Simulation summary

formula; symmetry; case; method; mean outward NN displacement Δr around the defect [Å]; largest host-atom relaxation distance [Å]
YLuSe₂F₂; R3̄m; neutral vacancy on the lutetium sublattice (VLu), 24 atoms per supercell; PBE; 0.050; 0.068
CoAl; R-3m; neutral Co-on-Al antisite, 32-atom cell; PBEsol; -0.049; 0.079